First-principles data

r2SCAN run on cubic Fe2CoGa in F-43m finished: nearest neighbours (Co–Ga) = 2.48 Å, nearest neighbours (Fe–Co) = 2.48 Å, nearest neighbours (Fe–Fe) = 2.48 Å
r2SCAN shifted to the HSE06 gap run on hexagonal SrReH9 in P63/mmc finished: refractive index at long wavelengths = 1.96, electronic permittivity = 3.84, refractive index at 589 nm = 2.00, birefringence at long wavelengths = 0.054, birefringence at 589 nm = 0.061, Abbe number = 34
r2SCAN run on orthorhombic Pd4PtCu3 in Immm finished: mean interband ε2 from 800 to 2500 nm = 62
r2SCAN run on hexagonal Ca2CuAuAs2 in P-6m2 finished: nearest neighbours (Au–As) = 2.49 Å, nearest neighbours (Cu–As) = 2.49 Å, nearest neighbours (Ca–Cu) = 3.17 Å
r2SCAN run on monoclinic KCu2H3P2O8F2 in C2/m finished: mean electron mass = 39.00 m_e
r2SCAN+U run on monoclinic Ca2MoF8 in C2/m finished: mean field temperature = 8.9 K, Curie Weiss temperature = 8.9 K
r2SCAN run on orthorhombic Ba4Au2In in Cmmm finished: reflectance (450 nm) = 37 %, reflectance (550 nm) = 40 %, reflectance (633 nm) = 52 %, reflectance (650 nm) = 55 %
HSE06 run on brucite (Mg(OH)2) finished: calculated least direct gap = 6.45 eV, calculated band gap with spin-orbit coupling = 6.44 eV
r2SCAN run on tetragonal VCr4Al in P4/mmm finished: quadrupole coupling size (Al) = 1.61 MHz, highest NQR line (Al) = 0.484 MHz
r2SCAN + SOC run on NiAs-type CrTe in P63/mmc finished: magnetic anisotropy constant = 1.74 MJ/m³, magnetic anisotropy energy = 0.52 meV per magnetic atom, magnetic anisotropy field = 4.5 T, magnetic hardness parameter = 1.51, bound on the energy product = 192 kJ/m³, spin magnetisation = 0.98 T; vs experiment: magnetic anisotropy constant -0.15 MJ/m³ (hexagonal, 283 K, K1), saturation magnetisation 0.302 T (298 K)
r2SCAN shifted to the HSE06 gap run on Na3Ca3AlP4 in P63mc finished: refractive index at long wavelengths = 2.56, electronic permittivity = 6.55, refractive index at 589 nm = 2.87, birefringence at long wavelengths = 0.016, birefringence at 589 nm = 0.048, onset of direct absorption at 1 per μm = 2.24 eV
r2SCAN run on hexagonal Ti2CTe in P63/mmc finished: field gradient Vzz (Ti) = 1.86 ×10²¹ V/m², field gradient's asymmetry (Ti) = 0.00, quadrupole coupling size (Ti) = 11.1 MHz, highest NQR line (Ti) = 2.38 MHz, field gradient Vzz (C) = 0.22 ×10²¹ V/m², field gradient's asymmetry (C) = 0.00